compound; symmetry; case; functional; result
L10 NiPd; P4/mmm; j: 0.3, double counting: fixed, bands: pbesol, kelvin: 600; PBEsol+DMFT at 600 K with J = 0.3 eV and a fixed double counting; magnetic-ion character at the poorer band edge in DMFT, set to 0 if gapless or if a wide band determines the gap 0.00 %
LaScHfO5; Pna21; -; r2SCAN; total magnetic moment per atom 0.0 μB per atom